Task: estimate the Tersoff (force field) result for GeSi7 (P-43m) (-3.6% biaxial strain in the (001) plane, other dimensions held).
Answer: E_strained − E_unstrained 37.86 meV/atom and avg. in-plane stress (+ = tension) -8.932 GPa

Q: What does LDA give for SnS2 (I4/m) (+1.5% uniaxial strain along [001])?
A: The E_strained − E_unstrained is 1.468 meV/atom and the σ_uniaxial (tensile > 0) is 1.165 GPa.

Task: estimate the PET-OMat-S (machine-learned potential) result for RuIr (P-6m2, hexagonal) (-1% isotropic strain within the (10-10) plane).
Answer: E_strained − E_unstrained 5.543 meV/atom and avg. in-plane stress (+ = tension) -6.449 GPa

Q: What does r2SCAN+rVV10 give for Sn3PtSe8 (P-3m1, trigonal) (+1.6% equibiaxial strain in (0001), other strain components zero)?
A: The E_strained − E_unstrained is 6.056 meV/atom and the avg. in-plane stress (+ = tension) is 2.394 GPa.

Q: What does PET-OMat-S+D3(BJ) (machine-learned potential) give for LuBi2O4Cl (P4/mmm, tetragonal) (-1.5% isotropic strain within the (001) plane)?
A: The E_strained − E_unstrained is 5.918 meV/atom and the avg. in-plane stress (+ = tension) is -3.996 GPa.

Task: estimate the GFN1-xTB (tight binding) result for InAl3P2As2 (Pmm2) (+1.6% uniaxial strain along [100], other dimensions held).
Answer: E_strained − E_unstrained 1.884 meV/atom and σ_uniaxial (tensile > 0) 1.661 GPa

Task: estimate the PBE+D3(BJ) result for cristobalite-type BPO4 (-3% isotropic strain within the (001) plane).
Answer: E_strained − E_unstrained 5.204 meV/atom and avg. in-plane stress (+ = tension) -2.620 GPa

Q: What does MACE-MPA-0+D3(BJ) (machine-learned potential) give for Y2GeSiO7 (Cm) (-1% uniaxial strain along [001])?
A: The E_strained − E_unstrained is 0.444 meV/atom and the σ_uniaxial (tensile > 0) is -1.027 GPa.

Task: estimate the rigid-ion Morse (force field) result for GeSi3O8 (P2/m, monoclinic) (+3% isotropic strain within the (001) plane).
Answer: E_strained − E_unstrained 26.98 meV/atom and avg. in-plane stress (+ = tension) 16.11 GPa

Q: What does LDA give for InGaSe2 (R3m, rhombohedral) (+2% equibiaxial strain in (0001), other strain components zero)?
A: The E_strained − E_unstrained is 6.724 meV/atom and the avg. in-plane stress (+ = tension) is 1.986 GPa.

Q: What does MACE-MPA-0 (machine-learned potential) give for Mg4Zn3O7 (R-3m) (+2.25% uniaxial strain along [0001], other dimensions held)?
A: The E_strained − E_unstrained is 4.670 meV/atom and the σ_uniaxial (tensile > 0) is 6.651 GPa.

Task: estimate the PBE result for a nanosheet of Sb3InSe2Te4 (uniaxially strained in-plane by -0.75%, normal to a shortest lattice vector).
Answer: E_strained − E_unstrained 0.268 meV/atom and σ2D (uniaxial, tensile positive) -0.360 N/m

Q: What does RPBE give for zincblende GaAs (uniaxially strained by +1% along [110])?
A: The E_strained − E_unstrained is 2.184 meV/atom and the σ_uniaxial (tensile > 0) is 0.922 GPa.

Task: estimate the PBE result for LuScTa2O8 (P2) (+0.8% biaxial strain in the (001) plane).
Answer: E_strained − E_unstrained 1.183 meV/atom and avg. in-plane stress (+ = tension) 2.151 GPa

Task: estimate the PBEsol result for cubic BaSnO3 (+1% uniaxial deformation along [111], cell otherwise fixed).
Answer: E_strained − E_unstrained 1.007 meV/atom and σ_uniaxial (tensile > 0) 2.671 GPa

Task: estimate the Stillinger-Weber (force field) result for CdZnSeTe (Pmm2, orthorhombic) (-1% isotropic strain within the (001) plane).
Answer: E_strained − E_unstrained 1.323 meV/atom and avg. in-plane stress (+ = tension) -0.769 GPa

Q: What does PBEsol+D3(BJ) give for As3Sb (Pm) (+0.8% uniaxial strain along [001])?
A: The E_strained − E_unstrained is 0.773 meV/atom and the σ_uniaxial (tensile > 0) is 1.289 GPa.

Task: estimate the WC result for Rb2FBr (P4/mbm, tetragonal) (uniaxially strained by -1% along [100]).
Answer: E_strained − E_unstrained 0.274 meV/atom and σ_uniaxial (tensile > 0) -0.304 GPa

Task: estimate the PET-MAD-S 1.6 (machine-learned potential) result for TiNbO4 (Cmmm) (+1.12% shear strain between [010] and [001]).
Answer: E_strained − E_unstrained 0.434 meV/atom and shear stress τ 1.164 GPa

Task: estimate the PBEsol result for PbTa2O6 (Pnma, orthorhombic) (uniaxially strained by -0.8% along [001]).
Answer: E_strained − E_unstrained 0.465 meV/atom and σ_uniaxial (tensile > 0) -1.233 GPa

Q: What does PBEsol give for In2PAs (Pmm2, orthorhombic) (+4.5% isotropic strain within the (001) plane)?
A: The E_strained − E_unstrained is 23.82 meV/atom and the avg. in-plane stress (+ = tension) is 3.083 GPa.

Q: What does MACE-MPA-0 (machine-learned potential) give for FeCoB2 (I-4m2, tetragonal) (uniaxially strained by +1% along [100])?
A: The E_strained − E_unstrained is 0.503 meV/atom and the σ_uniaxial (tensile > 0) is 2.067 GPa.

Task: estimate the GFN1-xTB (tight binding) result for a nanosheet of C (ε_biax = +4.8% in plane).
Answer: E_strained − E_unstrained 158.3 meV/atom and mean in-plane 2D stress (positive = tensile) 18.04 N/m

Task: estimate the GFN1-xTB (tight binding) result for Al4PAs2Sb (Pm, monoclinic) (+2.4% uniaxial deformation along [001], cell otherwise fixed).
Answer: E_strained − E_unstrained 4.102 meV/atom and σ_uniaxial (tensile > 0) 2.333 GPa

Q: What does Tersoff (force field) give for GeSi3 (P3m1, trigonal) (-1.5% isotropic strain within the (0001) plane)?
A: The E_strained − E_unstrained is 6.138 meV/atom and the avg. in-plane stress (+ = tension) is -3.236 GPa.

Q: What does PBE give for Ru4Ge3Sn (R3, rhombohedral) (+1.6% isotropic strain within the (0001) plane)?
A: The E_strained − E_unstrained is 7.615 meV/atom and the avg. in-plane stress (+ = tension) is 4.820 GPa.

Q: What does PBE+D3(BJ) give for WMo3Se8 (P-6m2, hexagonal) (uniaxially strained by -1% along [1-100])?
A: The E_strained − E_unstrained is 1.128 meV/atom and the σ_uniaxial (tensile > 0) is -1.843 GPa.

Task: estimate the PET-OMAD-S (machine-learned potential) result for CdZn5O6 (Cm) (+2% uniaxial strain along [100]).
Answer: E_strained − E_unstrained 1.454 meV/atom and σ_uniaxial (tensile > 0) 1.956 GPa

Q: What does PET-MAD-S 1.6+D3(BJ) (machine-learned potential) give for BaSrTi2O6 (P4mm, tetragonal) (uniaxially strained by +1.6% along [110])?
A: The E_strained − E_unstrained is 2.705 meV/atom and the σ_uniaxial (tensile > 0) is 4.382 GPa.

Task: estimate the optB88-vdW result for Ba3HfSn2O9 (P4/mmm, tetragonal) (-1% isotropic strain within the (001) plane).
Answer: E_strained − E_unstrained 2.796 meV/atom and avg. in-plane stress (+ = tension) -3.105 GPa

Task: estimate the r2SCAN result for Ag3CuIn8 (C222, orthorhombic) (uniaxially strained by -0.8% along [100]) (remark: doubtful).
Answer: E_strained − E_unstrained 0.344 meV/atom

Q: What does MACE-MPA-0 (machine-learned potential) give for SrPbRu2O6 (I-42m, tetragonal) (+0.5% isotropic strain within the (110) plane)?
A: The E_strained − E_unstrained is 0.434 meV/atom and the avg. in-plane stress (+ = tension) is 1.087 GPa.